Simulation summary

compound; theory; energy released on binding CF4 [kJ/mol]; energy released on binding NF3 [kJ/mol]; Di [Å]; limiting pore aperture [Å]
Rh2(fumarate)(fumarate)(tetrazine); PBE-D4; 23.0; 19.1; 6.98; 5.4